[optB88-vdW] Na2PdCl6 in R-3: mean atomic volume = 23 Å³ per atom
[r2SCAN meta-GGA] CrFeCo4Al2 in R-3m: mean atomic volume = 11 Å³ per atom